Calculated properties

With HISS+SOC, we obtain for the (100) surface of Li2SrSnSe4 [I-42m] (3.5 Å film) a conduction band minimum below the vacuum level of 3.65 eV.
With HSE, we obtain for the (10-10) surface of NiPo [P63/mmc] (10.8 Å film) a DOS near E_F (about ±0.2 eV) of 0.407 states/eV per atom.